First-principles data

Compound  Space group  System  Method  Remark  Result
reaction NH3* + O* → NH2* + OH* on Al-terminated Al3Ta(110)  -  -  rev-vdW-DF2  this method missed its lab check  ΔE‡ from the separately adsorbed reactants 0.46 eV
gas-phase reaction Si(CH3)3(N(C(CH3)(NCH3))(CH3)) → Si(CH3)(N(C(CH3)(NCH3))(CH3)) + C2H6  -  -  ωB97M-V//PBE0-D3(BJ)  not checked against measurements  reaction enthalpy at 298 K 164.1 kJ/mol
a Si dangling bond (backed by two Ge and one O) near the interface of HfO2/SiO2 on Si0.75Ge0.25(001) strained to Si  -  0.4 Å into the Si0.75Ge0.25 from interface 4, the lower (001) face of Si0.75Ge0.25 against SiO2, total charge 0, reaction: among the atoms of Si-H + HCl, a step that breaks Si-H, O-H and Hf-Cl and forms Si-Cl and H-H  HISS  one path at one site in one model; a more direct path may be much lower; not checked against measurements  Ea,fwd 2.48 eV
amorphous TiO2 with 4.1×10¹⁴ OH/cm²  -  bis(ethylbenzene)molybdenum adsorbed, 1.46 nm² surface unit cell  r2SCAN+rVV10  an electron probably moves on adsorption; one patch of a glass that a learned potential made; the adsorbed molecule is an ion  Δμ per cell on adsorption (positive for positive end outward) 1.26 e Å; ΔZPE for adsorption 0.07 eV; harmonic ΔS of adsorption at 250 °C and 1 bar -202 J/(mol K)
N/NiAl(110) with 4.3 N atoms nm⁻² adsorbed on the originally clean surface  -  surface unit cell of 0.92 nm²  r2SCAN+rVV10  a rebuilt layer, which a real surface needn't reach; from a provisional projection  ⟨ICOHP⟩ of intact Ni–Al back bonds, before modification, surface Ni sites taking up 1 added N -1.55 eV; mean ICOHP of the intact Ni–Al back bonds after modification, for surface Ni bonded to 1 added N -1.24 eV
interstitial H near the SiO2/Si0.5Ge0.5(001) interface, with the Si0.5Ge0.5 strained to Si  -  d = 0.4 Å from interface 1 into a-SiO2, bonding: 1 Si (q = +1), 1 Si (q = -1)  TASK  one site in one model; includes a wider rearrangement of the stack; the same calculation in HSE06 missed its lab check  +1/-1 trap level above the Si0.5Ge0.5 valence band edge 0.36 eV
a free-standing (-101) film of 12 cation layers cut from monoclinic (P21/c) HfO2  -  bare  r2SCAN+rVV10  not checked against measurements  ECoN in cation layer 1 from the surface (mean of both sides) 5.0; ECoN in cation layer 2 from the surface (mean of both sides) 6.8; ECoN in cation layer 3 from the surface (mean of both sides) 6.7; ECoN in cation layer 4 from the surface (mean of both sides) 6.8; ECoN in cation layer 5 from the surface (mean of both sides) 6.8; ECoN in cation layer 6 from the surface (mean of both sides) 6.8
mono-H-terminated Si(111), one H per top-layer Si  -  etch step (*Si)SiH2F + HCl(g) → *SiH + SiH2ClF(g) (HCl breaking the last Si-Si back bond), surface unit cell of 1.15 nm²  transition-state theory on rev-vdW-DF2//r2SCAN+rVV10  r2SCAN+rVV10 missed its lab check on barriers  log10 of the rate of passing over the activation barrier in s⁻¹ per available site, gas reactant at 1 Torr, 25 °C -14.2; log10 of the rate of passing over the activation barrier in s⁻¹ per available site, gas reactant at 1 Torr, 250 °C -7.2; log10 of the rate of passing over the activation barrier in s⁻¹ per available site, gas reactant at 1 Torr, 600 °C -3.3; lg(k/s⁻¹) at 25 °C, reactant already adsorbed -7.9; lg(k/s⁻¹) at 250 °C, reactant already adsorbed 0.3
GaN  -  B–N defect pair (B_Ga–N_i), charge +1, spin 1, about Cs symmetry, nucleus: N with 1 N at 1.27 Å, 1 B at 1.61 Å and 1 Ga at 2.12 Å, part of the defect and with the most spin  HSE06  -  smallest-magnitude principal value of the ¹⁴N hyperfine tensor -5.98 MHz; intermediate-magnitude principal value of the ¹⁴N hyperfine tensor 14.1 MHz; largest-magnitude principal value of the ¹⁴N hyperfine tensor 45.6 MHz; core contribution to A_iso(¹⁴N) -23.0 MHz
ligand-exchange equilibrium [MoO2(OH)2(H2O)] + C2H6O2 ⇌ [MoO2(C2H5O2)(OH)(H2O)] + H2O in water  -  ligand, in any protonation state: ethylene glycol  DLPNO-CCSD(T)/CBS//B3LYP-D4 plus ωB97M-V/SMD solvation with no outer waters  not checked against measurements, and ωB97M-V/SMD's mean absolute error on binding constants is 8.1 log units  log_10 K (25 °C) 3.0
oxygen vacancy occupied by one hydrogen atom in amorphous InGaZnO4 (quench rate 3 K/ps)  -  -1 charge state, H–Zn and H–Ga bond lengths 1.65 and 1.65 Å, shortest H···O distance 2.58 Å  r2SCAN  a learned potential made the glass; this method's wavenumbers just missed their lab check  wavenumber of the stiffest harmonic H mode 1914 cm^-1; net Bader charge of H -0.46 e
beta-Si3N4  P63/m  interstitial C, charge 0, spin 1, about Cs symmetry, nucleus: N with 1 C at 1.40 Å, part of the defect and with the most spin  PBEsol on HSE06 geometries  -  isotropic ¹⁴N hfcc 12.2 MHz; dipolar hyperfine coupling T of ¹⁴N (A∥ = A_iso + 2T) -18.3 MHz; CQ(¹⁴N) -1.54 MHz; Voronoi atomic spin population ρ 1.383 electrons
gas-phase reaction Zr(OtBu)4 → Zr(OtBu)3 + OtBu  -  -  r2SCAN-D4//PBE0-D3(BJ)  not checked against measurements  bond dissociation enthalpy (BDE) at 298 K 459.2 kJ/mol
CO adsorbed on the Si-terminated Mo3Si(110) surface  -  -  detailed balance with unit sticking on RPBE//rev-vdW-DF2  the same calculation in rev-vdW-DF2 missed its lab check on binding energies  log10 k_des (s⁻¹) at 200 °C 2.7; log10 k_des (s⁻¹) at 300 °C 4.9; log10 k_des (s⁻¹) at 400 °C 6.5
amorphous multicomponent oxide with In, Ga and Zn cations in a mole ratio of 2:1:2  -  In atom (bonded to 5 O; 2.68 Å from the defect) at interstitial H (charge -1; as a hydroxyl; nearest metals Zn at 2.6 Å, In at 2.7 Å, In at 2.7 Å, Zn at 2.9 Å and In at 2.9 Å)  HSE06 on r2SCAN geometries  such values missed their lab check, which had only other elements; a learned potential made the glass; it may ionize in a larger cell; metals trap two of the electrons, and in HSE06 such forms are almost never as stable as charge +1  ¹¹⁵In quadrupolar coupling constant C_Q 282 MHz
the gas-phase ion-pair formation e⁻ + Ga(SiH3) → Ga⁺ + SiH3⁻ + e⁻  -  -  r2SCAN-D4//ωB97X-D3(BJ)  not checked against measurements  thermodynamic threshold energy at 0 K 7.03 eV
neutral Fe atom interacting with a neutral Ag atom in vacuum  -  lowest-energy state found, zero impact parameter, as a function of c.m. collision energy  scalar-relativistic PBE0  not checked against measurements  minimum approach distance at an energy of 1000 eV 0.605 Å; minimum approach distance at an energy of 3000 eV 0.4298 Å
pristine (001) facet of C54-type TiSi2  -  Cl atom (bonded to Ta) of intact adsorbed TaCl5, adsorption density 0.64 nm⁻²  RPBE ΔSCF on r2SCAN+rVV10 geometries  its lab check passed, but had no case like this; the thin slab distorts; the surface is metastable, as it has a lower form; at best metastable, as a reacted form is lower; a charge-transfer final state, so the main line may lie higher  chlorine 2p3/2 electron binding energy below the Fermi level after calibration against a single experimental peak 197.47 eV
substitutional Al on Si sites at the (110) twin boundary of MnP-type NiSi  -  areal solute density 1/0.68 nm⁻²  PBEsol  not checked against measurements; the fracture surfaces are metastable  solute-induced change in the work of separation per solute atom in the Rice-Wang model, solute staying where cleavage leaves it (negative = embrittling) 0.28 eV
adsorbed H atom on the Ru(0001) surface  -  lowest-energy site at a coverage of 1.7 H/nm²  BEEF-vdW on rescaled rev-vdW-DF2 geometries  the same calculation in rev-vdW-DF2 missed its lab check on pure metals  energy change per hydrogen atom adsorbed from H2 gas (negative if energy is released) -0.42 eV
TaN  P-6m2, hexagonal  WC-type phase, uniaxially strained normal to (11-20), no Poisson relaxation  r2SCAN  not checked against measurements  uniaxial-strain ideal strength σ_ideal at the first Cauchy stress maximum 72.5 GPa; engineering strain corresponding to the ideal tensile strength 27 %; ideal strength σ_max normalised to the longitudinal elastic modulus 0.107
the aqueous cleavage of the Hf-O bond of Hf(OH)3-OHf(OH)3 (a cluster model of HfO2) by acid hydrolysis with H3O⁺  -  1 further explicit water, etchant at 1 mol/L, hydrolysis  PBE0-D3(BJ)/SMD//B3LYP-D4  this method missed its lab check; the change with temperature is unreliable; the metal has fewer neighbors than in many solids, so may react far more easily than its film; the metal may hold too few waters; with so few waters the separated reactants lie too high, so the etchant seems too reactive; ωB97M-V's barriers on metals are below measured ones; forms with a further bridge, which can be much lower, were left out  lg(k/s⁻¹) per bond from Eyring theory at 80 °C and c(etchant) = 1 mol/L 4.7; lg(k/s⁻¹) per bond from Eyring theory at 160 °C and c(etchant) = 1 mol/L 6.1
4H-SiC  P63mc, hexagonal  Au-on-Si substitution (AuSi), 4H polytype, hexagonal silicon site, q = -1, 2 unpaired spins, without phonon-carrier scattering, defect density 1e20 cm⁻³  r2SCAN + T-matrix and Boltzmann transport  this method missed its lab check on dopants that give free carriers; leaves out scattering by the defect's spin or reorientation; the force constants are rough; sensitive to a small gap between the defect's levels  average phonon-defect relaxation rate 1/τ at 2 THz, mass mismatch only 4.3 ns⁻¹; average phonon-defect relaxation rate 1/τ at 3 THz, mass mismatch only 56 ns⁻¹; average phonon-defect relaxation rate 1/τ at 4 THz, mass mismatch only 790 ns⁻¹; average phonon-defect relaxation rate 1/τ at 6 THz, mass mismatch only 130 ns⁻¹; average phonon-defect relaxation rate 1/τ at 8 THz, mass mismatch only 62 ns⁻¹; average phonon-defect relaxation rate 1/τ at 12 THz, mass mismatch only 68 ns⁻¹
gas-phase dissociative ionization e⁻ + HfCpBr3 → HfBr3⁺ + Cp + 2 e⁻  -  -  PBE0-D3(BJ)//ωB97X-D3(BJ)  not checked against measurements  thermodynamic threshold energy at 0 K 12.03 eV